DFT results

r2SCAN+D3(BJ)-ATM predicts that WNbSiP (Imm2) has a N(E) within ~0.2 eV of E_F of 0.164 states/eV per atom and a mean carrier speed at the Fermi energy of 3.795 10⁵ m/s. PET-OMAD-S (machine-learned potential) gives Be₈Se₇O (P3m1) a direction-averaged lattice contribution to the thermal conductivity at 300 K of 20.85 W/(m·K), an in-plane (⊥ c) lattice thermal conductivity at 300 K of 19.68 W/(m·K), a lattice thermal conductivity in the c direction at 300 K of 23.18 W/(m·K) and a lattice thermal conductivity (κ_xx + κ_yy + κ_zz)/3 at 300 K with one isotope per element of 23.45 W/(m·K). PBEsol predicts that In3Al2P2Sb3 (R3m) (-3% biaxial strain in the (0001) plane) has an atomic volume of 27.4 Å³ per atom. PBEsol gives AlGa₂N₃ (P3̄m1) a VRH shear modulus G of 169.6 GPa, a Hill-averaged Young's modulus of 412.7 GPa, an elastic constant C11 of 521.8 GPa, an elastic constant C12 of 126.2 GPa and an elastic constant C13 of 81.67 GPa.